1. CaIn2BaCl6 (space group R3): r2SCAN0 calculated direct gap Eg,dir 5.539 eV
2. PbZrSe3 (space group Pm-3m): r2SCANh+SOC calculated direct gap Eg,dir 0.675 eV, 50th-percentile optical transition energy 2.382 eV